Q: What does r²SCAN give for Nb on Ta's site in amorphous Ni50Ta50 (mean over sites) (remark: a learned potential made the glass)?
A: The QB(Nb) is 0.57 e, the volume of the Bader basin of Nb is 14.9 Å³, the on-site magnetic moment of Nb is 0 Bohr magnetons and the nearest-neighbor distance of Nb is 2.48 Å.

Task: estimate the r2SCAN+rVV10 result for one Nb atom on free-standing monolayer 1T-TiS2 with one S vacancy in the upper face (where it lands from above).
Answer: QB(Nb) 0.81 e, Hirshfeld magnetic moment of Nb 1.16 Bohr magnetons, net magnetic moment (spin) 1 Bohr magnetons, shortest Nb–S distance d_min 2.36 Å and shortest Nb–Ti distance d_min 2.78 Å